Calculated properties

harmonic transition-state theory on rev-vdW-DF2 gives MoF$_{5}$* → MoF$_{4}$* + F* on Mo-precovered, Si-terminated tetragonal MoSi$_{2}$(112) (19.4 Mo/nm²) (simulation cell of 1.24 nm² in the surface plane) (remark: this method missed its lab check on clean surfaces' barriers; the surface itself rearranges; an adsorbed state may be short-lived; it may split as it lands; the barrier may be far too high, as the top wasn't joined to the reactant; no saddle, as the path falls straight to the products; may be too fast, as any rise to the separated fragments isn't counted; further bonds break past the saddle) a log10 of the rate constant of the forward reaction in s⁻¹ at 200 °C of 8.4, a log10 of the rate constant of the forward reaction in s⁻¹ at 300 °C of 9.3 and a log10 of the rate constant of the forward reaction in s⁻¹ at 400 °C of 9.9. harmonic transition-state theory on RPBE//rev-vdW-DF2 gives the reaction Ir(MeCp)(cod)* + O* → Ir(cyclo[CH2CH2CHCHCH2CHCHCH])(MeCp)* + OH* on Ir(100) (cod: 1,5-cyclooctadiene) a log10 of the forward rate constant in site⁻¹ s⁻¹ at 200 °C and unit coverages of 1.2, a log10 of the forward rate constant in site⁻¹ s⁻¹ at 300 °C and unit coverages of 3.3 and a log10 of the forward rate constant in site⁻¹ s⁻¹ at 400 °C and unit coverages of 4.7. harmonic transition-state theory on optB88-vdW//rev-vdW-DF2 gives CH$_{3}$CH$_{2}$OH* → CH$_{2}$CH$_{2}$OH* + H* on Ru(0001) at a DMBD precoverage of 1.3 nm⁻² (1.59 nm² cell, dmbd: 2,3-dimethylbutadiene) (remark: the same calculation in rev-vdW-DF2 missed its lab check on clean surfaces' barriers) a log10 of the rate constant of the forward reaction in s⁻¹ at 200 °C of 5.4, a log10 of the rate constant of the forward reaction in s⁻¹ at 300 °C of 6.5, a log10 of the rate constant of the forward reaction in s⁻¹ at 400 °C of 7.4 and a base-10 logarithm of the per-site reverse rate constant in s⁻¹ at 300 °C and unit coverages of 6.9. harmonic transition-state theory on rev-vdW-DF2 predicts that the reaction PtO(MeCp)* → Pt(MeCp)* + O* on Pt(111) (remark: this method missed its lab check on barriers; an adsorbate's ring lies on the surface, and has nearly left its metal) has a log10 of the rate constant of the forward reaction in s⁻¹ at 200 °C of 10.7, a log10 of the rate constant of the forward reaction in s⁻¹ at 300 °C of 11.2 and a log10 of the rate constant of the forward reaction in s⁻¹ at 400 °C of 11.6. harmonic transition-state theory on r2SCAN+rVV10//rev-vdW-DF2 gives the reaction Ru(Cp)* + H* → Ru* + CpH* on Al-terminated RuAl(100) (remark: the same calculation in rev-vdW-DF2 missed its lab check on barriers; the saddle is only one stage's, and another may be higher; DFT didn't follow the whole path; the saddle is mainly another motion than the bond's breaking) a log10 of the forward rate constant in site⁻¹ s⁻¹ at 200 °C and unit coverages of -14.9, a log10 of the forward rate constant in site⁻¹ s⁻¹ at 300 °C and unit coverages of -10.4, a log10 of the forward rate constant in site⁻¹ s⁻¹ at 400 °C and unit coverages of -7.2 and a base-10 logarithm of the per-site reverse rate constant in s⁻¹ at 300 °C and unit coverages of 5.9. harmonic transition-state theory on r2SCAN+rVV10//rev-vdW-DF2 predicts that the reaction AlF2I* → AlFI* + F* on Al-terminated Ni2Al3(10-11) (remark: the same calculation in rev-vdW-DF2 missed its lab check on barriers) has a log10 of the rate constant of the forward reaction in s⁻¹ at 200 °C of 5.2, a log10 of the rate constant of the forward reaction in s⁻¹ at 300 °C of 6.6, a log10 of the rate constant of the forward reaction in s⁻¹ at 400 °C of 7.6, a base-10 logarithm of the per-site reverse rate constant in s⁻¹ at 300 °C and unit coverages of 10.1 and a log10 of the reactive sticking probability at 300 °C of 0.0. harmonic transition-state theory on RPBE//rev-vdW-DF2 gives the dissociation step *Zn(C$_{2}$H$_{5}$)$_{2}$ → *Zn(C$_{2}$H$_{5}$) + *C$_{2}$H$_{5}$ on I/Mo(110) with 5.3 I atoms per nm² already on the surface (simulation cell of 1.12 nm² in the surface plane) (remark: may be too fast, as any rise to the separated fragments isn't counted; the reactant is unbound in this method, so this means little) a log10 of the rate constant of the forward reaction in s⁻¹ at 200 °C of 12.2, a log10 of the rate constant of the forward reaction in s⁻¹ at 300 °C of 12.2 and a log10 of the rate constant of the forward reaction in s⁻¹ at 400 °C of 12.2. harmonic transition-state theory on RPBE//rev-vdW-DF2 gives the reaction Al(C2H5)2(acac)* → Al(C2H5)(acac)* + C2H5* on Al/Cu-terminated η2-CuAl(001) (axes b < c < a) (acac: acetylacetonate) (remark: the saddle has no imaginary mode on a rigid slab) a log10 of the rate constant of the forward reaction in s⁻¹ at 200 °C of 3.9, a log10 of the rate constant of the forward reaction in s⁻¹ at 300 °C of 5.3, a log10 of the rate constant of the forward reaction in s⁻¹ at 400 °C of 6.3, a base-10 logarithm of the per-site reverse rate constant in s⁻¹ at 300 °C and unit coverages of -1.7 and a log10 of the reactive sticking probability at 300 °C of -13.1.